Simulation summary

Lu4Hf3O12 (space group P-1) by r²SCAN => mass density 9.94 g/cm3, formation energy with respect to competing phases -15 meV/atom, cohesive energy of the solid 7.56 eV/atom